Simulation summary

DFT-PBEsol gives Ba$_2$Ti$_3$TaAs$_4$O$_2$ in Cmmm a V/N of 20 Å³ per atom.

DFT-r2SCAN predicts that Mn2FeRh4Sb in I4/mmm has a V/N of 15 Å³ per atom.